Computed values

K$_{2}$NiH$_{5}$ (space group P4/mmm), reaction: emptying_H2; the RPA on a reaction (on r²SCAN's orbitals, with some energies from r²SCAN) (remark: from its rivals); RPA mean reaction energy for full H$_{2}$ release 0.64 eV per molecule
Sr$_{6}$Mg$_{7}$H$_{26}$ (space group C2/m); the RPA on a reaction (on r²SCAN's orbitals, with some energies from r²SCAN) (remark: from its rivals and with the correction of another form of a product); RPA mean reaction energy for full H$_{2}$ release 1.31 eV per molecule